r2SCAN+rVV10 gives P21/c La2SiO5(100) on I4/mmm WSi2(001) (remark: this method missed its lab check) a high-frequency relative permittivity ε_∞ of the film normal to the interface of 3.68.

r2SCAN+rVV10 predicts that monoclinic Al2O3(100) on a fcc Pt(100) substrate (remark: this method missed its lab check) has a high-frequency relative permittivity ε_∞ of the film normal to the interface of 3.02.

r2SCAN+rVV10 predicts that orthorhombic Si2CN4(100) on a cubic Fe(110) substrate (remark: this method missed its lab check) has a high-frequency relative permittivity ε_∞ of the film normal to the interface of 2.89.

r2SCAN+rVV10 gives orthorhombic AlGaN2(010) on a cubic ZrN(100) substrate (remark: this method missed its lab check) a high-frequency relative permittivity ε_∞ of the film normal to the interface of 4.76.